Calculations on BaCu$_2$F$_7$ [C2/c] with DFT (r2SCAN) yield a net magnetic moment μ of 0.00 μB/atom. Calculations on CuFeZn [Pbcm] with DFT (r2SCAN) yield an electric field gradient V$_{zz}$ at Fe of 2.69 ×10²¹ V/m², a η$_Q$(Fe) of 0.02, an electric field gradient V$_{zz}$ at Cu of -0.32 ×10²¹ V/m², a η$_Q$(Cu) of 0.47, a Cu quadrupolar coupling constant C$_Q$ (absolute value) of 1.69 MHz and a highest zero-field quadrupole resonance frequency of the Cu nuclei of 0.878 MHz. Calculations on K$_3$O$_3$Sb [P2$_1$3] with r²SCAN shifted to the HSE06 gap yield a long-wavelength refractive index of 1.75, a clamped-ion dielectric permittivity ε(∞) of 3.05, a n(589 nm) of 1.79, an Abbe's number of 22, a direct-transition absorption onset at α = 1 × 10⁴ cm⁻¹ of 4.41 eV and a computed absorption onset energy minus bandgap of 0.00 eV. Calculations on SrPt3As [I4mm] with DFT (r2SCAN) yield an average volume of strontium atoms by Bader partitioning of 16.7 Å³, an average volume of platinum atoms by Bader partitioning of 21.2 Å³ and an average volume of arsenic atoms by Bader partitioning of 16.1 Å³. With r²SCAN+rVV10 shifted to the HSE06 gap, we obtain for C$_4$H$_7$ONICl [P$\bar{1}$] a refractive index at 589 nm in a direction 50° from the a axis of 1.62, a n(589 nm) at 33° from c of 1.68 and a refractive index at 589 nm in a direction 40° from the a axis of 2.16. With r²SCAN+rVV10, we obtain for CdMnTe$_3$Zn [Imm2] an electron effective mass m* of 0.28 m₀. Calculations on monoclinic RbIn₂MoF₈ [C2/m] with r²SCAN+U shifted to the HSE06 gap yield a refractive index along a* (λ = 589 nm) of 1.64, a refractive index n$_b$ at 589 nm of 1.64 and a refractive index n in the crystallographic c direction at λ = 589 nm of 2.11. With r²SCAN+rVV10, we obtain for GdISi [P$\bar{3}$m1] a density of electronic states at ε$_F$ of 0.26 per eV per atom.